When H2 adsorbed on a full inhibitor layer of benzotriazole (bound by benzotriazole + OH* → C6H4N3* + H2O; 2.1 per nm²) on amorphous SiO2 with 4.1 OH/nm² (1.45 nm² cell) is calculated with HSE06-D3(BJ)//r²SCAN+rVV10 (remark: r2SCAN+rVV10 missed its lab check on layers' densities and losses; one patch of a glass that a learned potential made; the slab has a lower form), the molecular adsorption energy, E(surface + molecule) − E(surface) − E(molecule) is -0.08 eV.

When bis(ethylcyclopentadienyl)ruthenium adsorbed on a full inhibitor layer of methanesulfonic acid (bound by MeSO3H + NH2* → CH3SO3* + NH3; 3.4 per nm²) on amorphous Si3N4 surface with 4.3 NH2 nm⁻² and 4.3 NH nm⁻² (1.16 nm² cell) is calculated with optB88-vdW//r²SCAN+rVV10 (remark: not checked against measurements; one patch of a glass that a learned potential made; the slab has a lower form), the molecular adsorption energy, E(surface + molecule) − E(surface) − E(molecule) is -0.99 eV.